First-principles data

| Crystal | Symmetry | Case | Theory | Result |
|---|---|---|---|---|
| Sr2PbSn | Amm2 | - | r²SCAN | theoretical density 5.83 g/cc; decomposition energy ΔE_d (compound minus competing phases) 5 meV/atom; E_coh per atom 3.17 eV/atom; DOS at the Fermi level 0.35 per eV per atom |
| U2TiC2 | C2/m | - | r²SCAN | theoretical density 13.35 g/cc; decomposition energy ΔE_d (compound minus competing phases) 76 meV/atom; E_coh per atom 6.64 eV/atom; DOS at the Fermi level 0.88 per eV per atom |
| BaV3NS4 | Pmmn | no spin | r²SCAN | theoretical density 4.48 g/cc; E_coh per atom 4.95 eV/atom; DOS at the Fermi level 0.803 per eV per atom |
| AcMnGa3 | Pm-3m | - | SCAN | theoretical density 7.72 g/cc; DOS at the Fermi level 0.26 per eV per atom |
| Mg2CoCu3 | P-43m | - | r²SCAN | theoretical density 5.92 g/cc; E_coh per atom 3.36 eV/atom; DOS at the Fermi level 0.456 per eV per atom |
| NdMn3V4O12 | Im-3 | - | r2SCAN+U | theoretical density 5.63 g/cc; decomposition energy ΔE_d (compound minus competing phases) 28 meV/atom |
| AcS2 | Pnma | - | r²SCAN | theoretical density 6.31 g/cc; decomposition energy ΔE_d (compound minus competing phases) -60 meV/atom; E_coh per atom 5.31 eV/atom |
| Cu4I3Br | Pm | - | r²SCAN | theoretical density 5.56 g/cc; decomposition energy ΔE_d (compound minus competing phases) 24 meV/atom; E_coh per atom 2.81 eV/atom |
| TiMn2Rh | P4/mmm | - | r²SCAN | theoretical density 7.52 g/cc; decomposition energy ΔE_d (compound minus competing phases) 78 meV/atom; E_coh per atom 4.52 eV/atom; DOS at the Fermi level 0.51 per eV per atom |
| AgTaSb2S6 | Pmc21 | - | r2SCAN+rVV10 | theoretical density 5.22 g/cc; E_coh per atom 4.08 eV/atom |
| CaLaHfB3N6 | P-1 | - | r2SCAN+rVV10 | theoretical density 5.96 g/cc; decomposition energy ΔE_d (compound minus competing phases) 113 meV/atom; E_coh per atom 6.59 eV/atom |
| Ti2Si5 | Pmma | - | r²SCAN | theoretical density 3.72 g/cc; decomposition energy ΔE_d (compound minus competing phases) 62 meV/atom; E_coh per atom 5.08 eV/atom; DOS at the Fermi level 0.26 per eV per atom |
| LaSbSe | Pnma | - | r2SCAN+rVV10 | theoretical density 6.57 g/cc; E_coh per atom 4.88 eV/atom |
| Sr2Ge3 | C2/m | - | r²SCAN | theoretical density 4.56 g/cc; E_coh per atom 3.66 eV/atom; DOS at the Fermi level 0.203 per eV per atom |
| Au2GeMoO6 | P-4 | - | r²SCAN | theoretical density 7.87 g/cc; decomposition energy ΔE_d (compound minus competing phases) 110 meV/atom; E_coh per atom 4.63 eV/atom; DOS at the Fermi level 0.08 per eV per atom |
| ZnAl2TaS6 | P1 | - | r2SCAN+rVV10 | theoretical density 4.45 g/cc; decomposition energy ΔE_d (compound minus competing phases) 26 meV/atom; E_coh per atom 4.79 eV/atom; DOS at the Fermi level 0.08 per eV per atom |